- (112̄0) Ba₃As surface (#166), d_slab = 9.2 Å: HSE12s (remark: doubtful: it includes the strain energy of another functional's geometry) surface energy 0.40 J/m2
- (100) Ca₂Pd₂Cu surface (#43), d_slab = 4.8 Å: vdW-DF-cx (remark: doubtful: it includes the strain energy of another functional's geometry) surface energy 1.35 J/m2
- (101̄0) YPt₂Al surface (#194), d_slab = 3.7 Å: r²SCAN surface energy 1.95 J/m2
- (001) Sc₂InN surface (#63), d_slab = 4.5 Å: GGA-PBEsol surface energy 1.18 J/m2
- (100) HfSe surface (#109), d_slab = 7.0 Å: GGA-PBEsol surface energy 1.52 J/m2
- (010) CsAsH surface (#12), d_slab = 11.3 Å: r²SCAN surface energy 0.37 J/m2
- (112̄0) InGa₄P₄As surface (#160), d_slab = 7.9 Å: r2SCAN+rVV10 surface energy 0.90 J/m2
- YPdAuAg (I-4m2), (100) surface, 8.3 Å film: HSE (remark: doubtful: it includes the strain energy of another functional's geometry) surface energy 1.09 J/m2
- Sr2Ag2ZrS5 (C2/m), (010) surface, 3.9 Å film: optB88-vdW surface energy 0.56 J/m2
- (100) NbWMo₂ surface (#71), d_slab = 9.5 Å: HISS (remark: doubtful: it includes the strain energy of another functional's geometry) surface energy 4.00 J/m2
- (101) CaCu₄Zn₂ surface (#139), d_slab = 11.7 Å: WC (remark: doubtful: it includes the strain energy of another functional's geometry) surface energy 1.77 J/m2
- (101̄0) Zr₆GaBi₂ surface (#189), d_slab = 19.9 Å: HSE (remark: doubtful: it includes the strain energy of another functional's geometry) surface energy 1.52 J/m2
- (110) Ti₃Se₄ surface (#12), d_slab = 16.6 Å: GGA-PBEsol surface energy 0.89 J/m2
- (010) Ba₂Al surface (#12), d_slab = 9.1 Å: PET-OMAD-S (machine-learned potential) (remark: doubtful: a label or description may not fit the structure that was computed) surface energy 0.25 J/m2
- (100) AuTlS₂ surface (#127), d_slab = 14.8 Å: HISS+SOC (remark: doubtful: it includes the strain energy of another functional's geometry) surface energy 0.13 J/m2
- Hf4InC2As (P-6m2), (11-20) surface, 6.7 Å film: LDA (remark: doubtful: it includes the strain energy of another functional's geometry) surface energy 2.46 J/m2
- BaRu2O6 (Pbam), (100) surface, 12.0 Å film: HSE (remark: doubtful: it includes the strain energy of another functional's geometry) surface energy 0.68 J/m2
- InGa3Al2N6 (P31m), (10-10) surface, 14.5 Å film: GGA-PBEsol surface energy 2.06 J/m2
- (001) SrLaCo surface (#63), d_slab = 5.9 Å: r²SCAN surface energy 0.50 J/m2
- (110) Ir₃Pt surface (#123), d_slab = 3.8 Å: r2SCAN+SOC (remark: doubtful: it includes the strain energy of another functional's geometry) surface energy 2.75 J/m2
- CaYPt4In2 (P-6m2), (11-20) surface, 4.5 Å film: GGA-PBEsol surface energy 1.22 J/m2
- Au7CuAl2 (I4/mmm), (100) surface, 6.2 Å film: GGA-PBEsol surface energy 1.12 J/m2
- (101̄1) Ca₄Pt₃ surface (#166), d_slab = 8.3 Å: r²SCAN surface energy 0.90 J/m2
- (111) Ni₃Sb surface (#221), d_slab = 8.5 Å: MACE-MPA-0 (machine-learned potential) surface energy 1.20 J/m2
- Sc5As4Se (I4/m), (110) surface, 12.1 Å film: PET-OMat-S (machine-learned potential) surface energy 1.08 J/m2
- (001) Hf₂Ta₃ surface (#12), d_slab = 5.8 Å: PET-OMat-S (machine-learned potential) surface energy 2.04 J/m2
- (001) Ti₂GeO₆ surface (#136), d_slab = 13.2 Å: LDA+U (remark: doubtful: it includes the strain energy of another functional's geometry) surface energy 2.43 J/m2
- (010) WIrRh surface (#11), d_slab = 4.3 Å: HISS (remark: doubtful: it includes the strain energy of another functional's geometry) surface energy 2.80 J/m2
- (112̄0) Pb₂CdSTe₂ surface (#164), d_slab = 4.3 Å: GGA-PBEsol surface energy 0.20 J/m2
- (110) Ti₄AgAl₅ surface (#123), d_slab = 8.0 Å: HSE (remark: doubtful: it includes the strain energy of another functional's geometry) surface energy 1.75 J/m2
- (112̄0) LiLa₂TaO₆ surface (#148), d_slab = 8.5 Å: GGA-PBEsol (remark: doubtful: the cells may differ in a second way, such as a distortion that only some of them made, so their differences needn't come from the stated change) surface energy 0.96 J/m2
- (101) tetragonal YNbO₄ surface, d_slab = 4.7 Å: r²SCAN surface energy 1.19 J/m2